Calculations on an O vacancy (charge +1; the missing O was bonded to 2 Ga and 1 Zn; nearest metals Ga at 1.8 Å, Ga at 1.8 Å, Zn at 2.4 Å, Ga at 3.9 Å and In at 3.9 Å) in InGaZnO$_{4}$ (amorphous) with HSE06 on r²SCAN geometries (remark: not checked against measurements; a learned potential made the glass; this form is never the stable one in HSE06) yield a standard deviation of the full EPR spectrum due to In, Ga and H hyperfine splittings of 41.1 mT, a standard deviation of the complete electron paramagnetic resonance line shape from hyperfine coupling to all indium, gallium and hydrogen nuclei but the single largest contributor of 23.9 mT and a participation ratio (PR) of the spin density as a fraction of a roughly 170-atom cell of 0.047.
Calculations on a C atom (in C6H16NSi; bonded to 2 H, N and C; one of 2 alike) of the adsorbed product of the step O-H* + SiMe3(NEt2) → O-SiMe2(NEt2)* + CH4 on (101)-oriented α-cristobalite SiO$_{2}$ with a single-silanol surface concentration of 4.9 × 10¹⁴ cm⁻² (coverage 0.61 per nm²) with HSE06 ΔSCF on r²SCAN+rVV10 geometries (remark: its lab check passed, but had no case like this; the product may have lower forms) yield a C 1s BE (vs. E$_{vac}$ of the adsorbate-free surface, one-point calibration to experiment) of 291.20 eV.